First-principles data

TiTa2C (space group Cmmm), on the lattice of ZrTa2C; GGA-PBEsol; density of states within about 0.2 eV of the Fermi level: 0.656 states/eV per atom; mean Fermi velocity: 2.975 10⁵ m/s
AuCl3 (space group P21/c); DD-PBE0; calculated band gap: 3.34 eV
VMoNbS6 (space group Cm); PBEsol+DMFT; largest lasting moment of a d shell in the paramagnet: 0.319 μB; largest instantaneous moment of a d shell: 1.786 μB; mass enhancement of the quasiparticles: 1.201
UIrGa5 (space group P4/mmm); PBEsol+SOC; density of states within about 0.2 eV of the Fermi level: 0.637 states/eV per atom